DFT results

pristine monoclinic HfO2(-111), surface Hf atom (bonded to 6 O, and to O of the adsorbate; 1.3 Å below the adsorbate-free surface's top heavy atom) beside intact adsorbed iPrOH, coverage 0.76 per nm²
functional: PBEsol ΔSCF on r2SCAN+rVV10 geometries
remark: its lab check passed, but had no case like this; less sure for a transition metal in a compound
Hf 4f7/2 chemical shift referenced to the substrate's own Hf 4f7/2 line: 0.04 eV